Computed values

When Ti₄Pt₄Sn₃Pb (#215) is calculated with GGA-PBE (remark: doubtful: it includes the strain energy of another functional's geometry), the alloy formation enthalpy from the F-43m parent compounds TiPtSn and TiPtPb is 0.094 meV atom⁻¹.